protonolysis reaction SiH₃Br(g) + H₂(g) → SiH₄(g) + HBr(g) by PW6B95-D3(BJ)//ωB97X-D3(BJ) (remark: the same calculation in ωB97M-V missed its lab check on activation energies) → activation enthalpy at 298 K relative to the separated reactants on the singlet surface 216.0 kJ/mol
gas-phase oxygen transfer Mo(EtCp)2 + N2O → MoO(EtCp)2 + N2 by ωB97M-V//ωB97X-D3(BJ) (remark: this method missed its lab check on activation energies; a far lower saddle may exist) → enthalpy barrier at 298 K with respect to the free reactants on the triplet potential energy surface -16.3 kJ/mol
gas-phase abstraction Cu(P(CH3)3)(acac) + CH3 → Cu(CH3C(O)CHC(CH2)O)(P(CH3)3) + CH4, acac: acetylacetonate by PW6B95-D3(BJ)//ωB97X-D3(BJ) (remark: the same calculation in ωB97M-V missed its lab check on activation energies) → activation enthalpy at 298 K relative to the separated reactants on the doublet surface 30.6 kJ/mol
protonolysis reaction TaCl₅(g) + HBr(g) → TaBrCl₄(g) + HCl(g) by r²SCAN-D4//ωB97X-D3(BJ) (remark: the same calculation in ωB97M-V missed its lab check on activation energies) → activation enthalpy at 298 K relative to the separated reactants on the singlet surface 4.2 kJ/mol
vapor-phase conversion of Ga(C₂H₅)₃ and CH₃ into Ga(CH₃CH)(C₂H₅)₂ and CH₄ by an abstraction mechanism by r²SCAN-D4//ωB97X-D3(BJ) (remark: the same calculation in ωB97M-V missed its lab check on activation energies) → activation enthalpy at 298 K relative to the separated reactants on the doublet surface 21.7 kJ/mol
the gas-phase protolysis SiH2Br2 + H2 → SiH3Br + HBr by PW6B95-D3(BJ)//ωB97X-D3(BJ) (remark: the same calculation in ωB97M-V missed its lab check on activation energies) → activation enthalpy at 298 K relative to the separated reactants on the singlet surface 201.0 kJ/mol
gas-phase ligand-exchange reaction SiH₂I₂ + Al(C₂H₅)₃ → SiH₂ICH₂CH₃ + Al(C₂H₅)₂I by PW6B95-D3(BJ)//ωB97X-D3(BJ) (remark: not checked against measurements) → activation enthalpy at 298 K relative to the separated reactants on the singlet surface 32.4 kJ/mol
protonolysis reaction WO₂(NH₂)Cl(g) + NH₃(g) → WO₂(NH₂)₂(g) + HCl(g) by ωB97M-V//ωB97X-D3(BJ) (remark: this method missed its lab check on activation energies) → activation enthalpy at 298 K relative to the separated reactants on the singlet surface 53.9 kJ/mol
vapor-phase conversion of IrH(PF₃)₄ and NH₂ into Ir(PF₃)₄ and NH₃ by an abstraction mechanism by r²SCAN-D4//ωB97X-D3(BJ) (remark: the same calculation in ωB97M-V missed its lab check on activation energies; strong spin-orbit coupling is left out) → activation enthalpy at 298 K relative to the separated reactants on the doublet surface -16.1 kJ/mol
protonolysis reaction WO(NH₂)₂F₂(g) + NH₃(g) → WO(NH₂)₃F(g) + HF(g) by ωB97M-V//ωB97X-D3(BJ) (remark: this method missed its lab check on activation energies; the saddle lies below the separated products) → activation enthalpy at 298 K relative to the separated reactants on the singlet surface 35.8 kJ/mol
gas-phase protolysis MnCp2 + HBr → MnCpBr + CpH by r²SCAN-D4//ωB97X-D3(BJ) (remark: the same calculation in ωB97M-V missed its lab check on activation energies; a ground state's spin is unsure) → activation enthalpy at 298 K (from separated reactants, sextet path) -5.3 kJ/mol
gas-phase reaction MoCp2 + B(OH)(OSiH3)2 → MoH(OB(OSiH3)2)Cp2, second reactant: a molecular model of boron's hydroxyl; surface modeled: silica by PW6B95-D3(BJ)//ωB97X-D3(BJ) (remark: not checked against measurements) → enthalpy barrier at 298 K with respect to the free reactants on the triplet potential energy surface 89.2 kJ/mol